First-principles data

At the transition-state theory on ωB97M-V//r²SCAN+rVV10 level, the reaction Ru(dmpd)* + H2 → RuH* + Hdmpd on amorphous SiO2 with 4.1 OH per nm², carrying the product of O-H* + Ru(dmpd)2 → O-Ru(dmpd)* + Hdmpd (surface cell area 1.45 nm², p = 10 Pa) (remark: not checked against measurements; a spin crossing wasn't calculated; one patch of a glass that a learned potential made; the precursor's own reaction is doubtful; the product can fall back, so it assumes a further step that takes 1 s; the slab has a lower form) shows a log₁₀ of the net reaction rate per surface site (s⁻¹) at 150 °C, side reactions ignored of -7.1, a log₁₀ of the net reaction rate per surface site (s⁻¹) at 250 °C, side reactions ignored of -7.8, a log₁₀ of the net reaction rate per surface site (s⁻¹) at 350 °C, side reactions ignored of -6.5 and a log₁₀ of the net reaction rate per surface site (s⁻¹) at 450 °C, side reactions ignored of -4.3.
According to transition-state theory on rev-vdW-DF2//r²SCAN+rVV10, the reaction [C7H5O]* + Ru(EtCp)2 → EtCp* + [C7H5O]Ru(EtCp)* (Ru(EtCp)2 = bis(ethylcyclopentadienyl)ruthenium) at a full inhibitor layer of benzaldehyde (bound by benzaldehyde → C7H5O* + ½ H2; 2.5 per nm²), less one molecule per cell, on bare Ru(0001) (1.57 nm² cell, gas at 10 Pa) (remark: not checked against measurements; the product can fall back, so it assumes a further step that takes 1 s; with estimated vibrations) has a log₁₀ of the net reaction rate per surface site (s⁻¹) at 150 °C, side reactions ignored of -23.7, a log₁₀ of the net reaction rate per surface site (s⁻¹) at 250 °C, side reactions ignored of -22.0 and a log₁₀ of the net reaction rate per surface site (s⁻¹) at 350 °C, side reactions ignored of -20.8.
At the transition-state theory on rev-vdW-DF2//r²SCAN+rVV10 level, the reaction MoO2Br* + H2 → MoHO2* + HBr on amorphous Si3N4 with 4.3 NH2 and 4.3 NH per nm², carrying the product of N-H* + MoO2Br2 → N-MoO2Br* + HBr (1.16 nm² cell, gas at 10 Pa) (remark: not checked against measurements; its edge-sharing tetrahedra may be unusually reactive; one patch of a glass that a learned potential made; the adsorbed by-product has given its proton to another atom; the precursor's own reaction is doubtful; the slab has a lower form) shows a log₁₀ of the net reaction rate per surface site (s⁻¹) at 150 °C, side reactions ignored of -11.9, a log₁₀ of the net reaction rate per surface site (s⁻¹) at 250 °C, side reactions ignored of -9.2, a log₁₀ of the net reaction rate per surface site (s⁻¹) at 350 °C, side reactions ignored of -7.4 and a log₁₀ of the net reaction rate per surface site (s⁻¹) at 450 °C, side reactions ignored of -6.1.
At the transition-state theory on rev-vdW-DF2//r²SCAN+rVV10 level, the reaction [CHO2]* + MoCl5 → Cl* + [CHO2]MoCl4* at a full inhibitor layer of HCOOH (bound by HCOOH + OH* → CHO2* + H2O; 4.5 per nm²) on a-Al2O3 with a surface OH coverage of 7.2 per nm² (surface cell area 1.11 nm², p = 10 Pa) (remark: not checked against measurements; an unconfirmed saddle; in the adsorbed product the ligand only bridges to the surface; one patch of a glass that a learned potential made; the product can fall back, so it assumes a further step that takes 1 s; the slab has a lower form; with estimated vibrations) shows a log₁₀ of the net reaction rate per surface site (s⁻¹) at 250 °C, side reactions ignored of -11.7, a log₁₀ of the net reaction rate per surface site (s⁻¹) at 400 °C, side reactions ignored of -12.3 and a log₁₀ of the net reaction rate per surface site (s⁻¹) at 550 °C, side reactions ignored of -12.7.
According to transition-state theory on rev-vdW-DF2//r²SCAN+rVV10, the reaction [C5H7O2]* + MoCl5 → Cl* + [C5H7O2]MoCl4* at a full inhibitor layer of acetylacetone (enol) (bound by Hacac → C5H7O2* + ½ H2; 2.7 per nm²) on bare W(110) (1.48 nm² cell, gas at 10 Pa) (remark: not checked against measurements; a lower path may exist; from a constrained structure, not a true saddle; other bonds change too; the product can fall back, so it assumes a further step that takes 1 s; the top may be a constrained point on the way into the layer; with estimated vibrations) has a log₁₀ of the net reaction rate per surface site (s⁻¹) at 250 °C, side reactions ignored of -1.3, a log₁₀ of the net reaction rate per surface site (s⁻¹) at 400 °C, side reactions ignored of -4.1 and a log₁₀ of the net reaction rate per surface site (s⁻¹) at 550 °C, side reactions ignored of -5.8.